First-principles data

one Pt atom on free-standing monolayer 1H-MoS2 with two S vacancies, one in each face and as close as they can be, at 6% biaxial tension was studied in r2SCAN+rVV10 (remark: this method missed its lab check), where its lowest-energy-site energy with respect to an adatom on the pristine monolayer equals -3.73 eV and its transition-state energy of through-layer migration, adatom on the pristine layer as reference equals -3.72 eV. Within RPBE on r2SCAN+rVV10 geometries, single Ag atom on suspended 1H-MoS2 monolayer with a nearest opposite-face pair of S vacancies at 2% biaxial tension (remark: the same calculation in r2SCAN+rVV10 missed its lab check) is found to have a lowest-energy-site energy with respect to an adatom on the pristine monolayer of -1.49 eV. Within r2SCAN+rVV10, a single Br atom on a freestanding 1H-WS2 monolayer with one S vacancy in the top surface (remark: barely checked against measurements) is found to have a relative stability vs an adatom on the pristine sheet at the deepest site (negative = more stable) of -1.63 eV.